Calculated properties

HSE06-D3(BJ)//r2SCAN+rVV10 run on fluorinated α-Al2O3(0001), with 5.1 terminal F and 5.1 bridging F per nm², etch step *AlF2 + *O + HF(g) + HF(g) → *AlF2-F + *O-H + HF(g) (HF splitting its H-F bond over AlF2 and O, with a second HF as the proton's relay), 1.37 nm² cell (remark: not checked against measurements; a better way to the gas may need less; other bonds change too; the product isn't quite the equation's) finished: desorption energy E_des of the volatile product = 0.54 eV
HSE06-D3(BJ)//r2SCAN+rVV10 run on SiO2(101) (α-cristobalite, 4.9 Cl/nm²), etch step (*O)3SiCl + HF(g) + NH3(g) → (*O)2SiClF + *OH + NH3(g) (HF breaking the Si-O back bond, with NH3 as the proton's relay), 1.63 nm² cell (remark: not checked against measurements; a better way to the gas may need less) finished: desorption energy E_des of the volatile product = 0.62 eV
RPBE//r2SCAN+rVV10 run on a-Si3N4 (4.3 F nm⁻², 4.3 NH nm⁻²), etch step (*N)2(*NH)SiF + HF(g) + H2O(g) → (*N)(*NH)SiF2 + *NH + H2O(g) (HF breaking the Si-N back bond (to *N), with H2O as the proton's relay), at the Si that starts bonded to F at 1.59, N at 1.69, N at 1.80 and N at 1.84 Å, whose 1.80 Å bond breaks, 1.16 nm² cell (remark: not checked against measurements; a better way to the gas may need less; a ligand bridges two atoms, which the equation doesn't show; its edge-sharing tetrahedra may be unusually reactive; one patch of a glass that a learned potential made; one site of one small amorphous model; the surface is metastable, as it has a lower form) finished: desorption energy E_des of the volatile product = 0.17 eV
rev-vdW-DF2//r2SCAN+rVV10 run on clean (-111) facet of m-ZrO2, etch step *OH + *OH → *O + H2O(g) (H2O forming from OH and a neighbouring OH; once the site has reacted with 2 HF), 1.33 nm² cell (remark: not checked against measurements; a better way to the gas may need less) finished: ΔE_des of the gaseous product = 1.64 eV
r2SCAN+rVV10 run on (110) CuCl surface, ligand transfer Cl* + BBr3 → Br* + BClBr2, which hands Br to a top Cu atom (originally bonded to 3 Cl), 1.60 nm² cell (remark: not checked against measurements; includes a rearrangement after desorption; the ligand ends on another atom; the whole slab distorted, so it may not be the real surface) finished: ΔE_des of the gaseous product = 0.02 eV
HSE06-D3(BJ)//r2SCAN+rVV10 with a ωB97M-V cluster correction run on Si(100)-(2×1), with one H on each dimer atom, reaction Si-H* + InMe2(dmp) → Si-InMe(dmp)* + CH4 (ligand exchange on a hydrogen-ended surface; dmp = 3-dimethylaminopropyl), 1.18 nm² cell (remark: not checked against measurements; includes a rearrangement after desorption) finished: volatile by-product desorption energy = -0.09 eV
rev-vdW-DF2//r2SCAN+rVV10 run on Ti(0001) with a terrace Br coverage of 3.4 nm⁻², etch step *TiBr3 + *Br → TiBr4(g) (the Ti is an adatom, and takes Br from the terrace), 1.19 nm² cell (remark: not checked against measurements; its electronic state is in doubt; r2SCAN+rVV10's magnetism here may be an artefact) finished: ΔE_des of the gaseous product = 5.73 eV
r2SCAN+rVV10 run on θ-phase TaN(0001) with one monolayer of NH occupying the lattice sites of the next N layer, reaction N-H* + Hf(NMe2)4 → N-Hf(NMe2)3* + HNMe2 (first ligand exchange), 0.89 nm² cell (remark: not checked against measurements; includes a rearrangement after desorption; its electronic state is in doubt) finished: energy of desorption of the gaseous product = -0.24 eV
RPBE//r2SCAN+rVV10 run on otherwise clean GaN(10-10), one Al in the nearest like top site (not bonded to the site), reaction NH3(g) + CH3* → NH2* + CH4(g) (exchange with a surface group; the molecule's H atom bonds to the surface group's C atom, and the rest of the molecule stays on the surface) at a surface Ga atom, a neighbouring N bears H, 1.32 nm² cell (remark: not checked against measurements; includes a rearrangement after desorption) finished: energy of desorption of the gaseous product = -0.59 eV
HSE06-D3(BJ)//r2SCAN+rVV10 run on hydroxylated anatase TiO2(001), with 4.7 terminal OH per nm², etch step *Ti + *OH + HCl(g) → *Ti-Cl + H2O(g) (HCl turning OH into H2O), 1.28 nm² cell (remark: not checked against measurements; a better way to the gas may need less) finished: ΔE_des of the gaseous product = 1.75 eV
RPBE//r2SCAN+rVV10 run on bare zinc-blende ZnS(110), etch step *SH + *SH → *S + H2S(g) (H2S forming from SH and a neighbouring SH; once the site has reacted with 2 HBr), 1.22 nm² cell (remark: not checked against measurements; a better way to the gas may need less) finished: ΔE_des of the gaseous product = 0.43 eV